## MnCo3 in I4/mmm
r²SCAN + spin-orbit coupling results
magnetocrystalline anisotropy energy per unit volume: -0.32 MJ/m³
magneto-crystalline anisotropy energy E_MCA: -0.023 meV per magnetic atom